Calculated properties

hcp Ru (P6_3/mmc, hexagonal), external pressure of 3 GPa | PET-OMAD-S (machine-learned potential) (remark: without LO-TO splitting) | ω_max(Γ): 261 cm⁻¹
B2NP (P3m1, trigonal), under biaxial strain of +1.5% in the (0001) plane | GGA-PBEsol (remark: without LO-TO splitting) | ω_max(Γ): 962 cm⁻¹